HSE12 predicts that a (001)-oriented orthorhombic In6Ti5Hf surface (Immm, no. 71) (6.3 Å thick layer) has an electronic DOS in a window of about ±0.2 eV centered on the Fermi energy of 0.775 states/eV per atom.

MS-PBEl predicts that an Au_Ag⁰ center in monoclinic Au2AgCsSe2 (C2/m, no. 12) (36-atom supercell, referenced to the pure elements) (remark: doubtful: it includes the strain energy of another functional's geometry) has a defect formation enthalpy ΔHf of 0.10 eV.

In the lab, undoped ZnIn2Se4 (phase not stated) shows a band gap of 1.82 eV (single crystal, photoelectric measurements). HSE06 hybrid DFT predicts that a neutral Zn vacancy in ZnIn2Se4 (P-42m) (28-atom cell) has a calculated largest energy gap near the Fermi level of 1.238 eV, a calculated HOMO-LUMO energy gap ΔEHL of 1.238 eV, a net spin magnetisation per cell of 2 μ_B and a maximum site-projected spin moment of 0.355 μ_B.

HSE06 hybrid DFT predicts that a neutral Rb vacancy in RbKAuSb (P21/m) (32-atom cell, from the pure elements) (remark: doubtful: it includes the strain energy of another functional's geometry) has a defect formation enthalpy ΔHf of 1.51 eV.